First-principles data

We ran r2SCAN on an O vacancy with added NH near the interface of amorphous SiO₂ on amorphous InGaZnO₄ (0.8 Å into the a-InGaZnO₄ from interface 1) (remark: one site in one model; a lower structure may be missing; not checked against measurements) and found that its binding energy of NH relative to the free radical (Fermi energy at the centre of the band gap of amorphous InGaZnO₄, positive if favourable) is 3.40 eV and its binding energy with respect to the gas-phase NH radical (positive when bound) for EF at the conduction band edge of amorphous InGaZnO₄ is 4.91 eV.